Simulation summary

amorphous Al2O3-TiO2 (42.9 mol% Al2O3, balance TiO2) / r2SCAN+rVV10 (remark: a learned potential made the glass; this method failed its lab check; its conductivities tend to be low) / diffuson thermal conductivity (Allen-Feldman) at 300 K 1.38 W/m-K / thermal diffusivity a (T = 300 K) 0.533 mm²/s
amorphous Al85W15 oxide / r2SCAN+rVV10 (remark: a learned potential made the glass) / ρ 4.073 g/cm^3 / Young modulus 126.050 GPa / mean cationic coordination number ⟨CN⟩ 4.668 / mean bond length 1.811 Å / per-atom formation energy -2.998 eV/atom
amorphous SiO2-B2O3-CaO (22.2 mol% CaO and 11.1 mol% B2O3, balance SiO2) / r2SCAN+rVV10 (remark: a learned potential made the glass) / mean bond length 1.799 Å / per-atom formation energy -2.960 eV/atom
amorphous SiOxNy (N/(N+O) = 0.17) / r2SCAN+rVV10 (remark: a learned potential made the glass; the cells have voids; this method failed its lab check; its conductivities tend to be low) / 100 K thermal conductivity by the Allen-Feldman (AF) method 0.455 W/m-K / 150 K thermal conductivity by the Allen-Feldman (AF) method 0.661 W/m-K / 200 K thermal conductivity by the Allen-Feldman (AF) method 0.809 W/m-K / 250 K thermal conductivity by the Allen-Feldman (AF) method 0.918 W/m-K / 400 K thermal conductivity by the Allen-Feldman (AF) method 1.11 W/m-K / 500 K thermal conductivity by the Allen-Feldman (AF) method 1.19 W/m-K
amorphous Ge37Sb14Se10Te39 / r2SCAN+rVV10 (remark: a learned potential made the glass; its conductivities tend to be high) / κ_min (Cahill-Pohl, 300 K) 0.30 W/m-K / high-temperature minimum thermal conductivity (Cahill model) 0.31 W/m-K / longitudinal sound velocity vl 2.58 km/s / transverse sound velocity 1.43 km/s
amorphous Zn0.67Ga0.25In0.08O1.165 / r2SCAN+rVV10 (remark: a learned potential made the glass) / isochoric specific heat capacity from harmonic phonons at 100 K 0.224 kJ/(kg K) / isochoric specific heat capacity from harmonic phonons at 150 K 0.318 kJ/(kg K) / isochoric specific heat capacity from harmonic phonons at 200 K 0.389 kJ/(kg K) / isochoric specific heat capacity from harmonic phonons at 250 K 0.441 kJ/(kg K) / isochoric specific heat capacity from harmonic phonons at 300 K 0.478 kJ/(kg K) / isochoric specific heat capacity from harmonic phonons at 400 K 0.525 kJ/(kg K)
amorphous As20S27Te53 / r2SCAN+rVV10 (remark: a learned potential made the glass; its conductivities tend to be high) / κ_min (Cahill-Pohl, 300 K) 0.26 W/m-K / high-temperature minimum thermal conductivity (Cahill model) 0.26 W/m-K / longitudinal sound velocity vl 2.24 km/s / transverse sound velocity 1.23 km/s
amorphous HfO2-Al2O3-SiO2 (23.1 mol% SiO2 and 15.6 mol% Al2O3, balance HfO2) / r2SCAN (remark: a learned potential made the glass) / static relative permittivity 12.461
amorphous SnO2-MgO-GeO2 (24 mol% MgO and 16 mol% GeO2, balance SnO2) / r2SCAN+rVV10 (remark: a learned potential made the glass) / isochoric specific heat capacity from harmonic phonons at 100 K 0.172 kJ/(kg K) / isochoric specific heat capacity from harmonic phonons at 150 K 0.265 kJ/(kg K) / isochoric specific heat capacity from harmonic phonons at 200 K 0.339 kJ/(kg K) / isochoric specific heat capacity from harmonic phonons at 250 K 0.395 kJ/(kg K) / isochoric specific heat capacity from harmonic phonons at 300 K 0.437 kJ/(kg K) / isochoric specific heat capacity from harmonic phonons at 400 K 0.490 kJ/(kg K)
amorphous Ni50B30Ta20 / r2SCAN (remark: a learned potential made the glass; not converged) / absolute thermoelectric power at 300 K 0.5 μV K⁻¹
amorphous Al0.5Si0.5OxNy (N/(N+O) = 0.1) / r2SCAN+rVV10 (remark: a learned potential made the glass) / ρ 2.75 g/cm^3
amorphous Se71Si29 / r2SCAN+rVV10 (remark: a learned potential made the glass) / isochoric specific heat capacity from harmonic phonons at 100 K 0.224 kJ/(kg K) / isochoric specific heat capacity from harmonic phonons at 150 K 0.277 kJ/(kg K) / isochoric specific heat capacity from harmonic phonons at 200 K 0.311 kJ/(kg K) / isochoric specific heat capacity from harmonic phonons at 250 K 0.333 kJ/(kg K) / isochoric specific heat capacity from harmonic phonons at 300 K 0.347 kJ/(kg K) / isochoric specific heat capacity from harmonic phonons at 400 K 0.364 kJ/(kg K)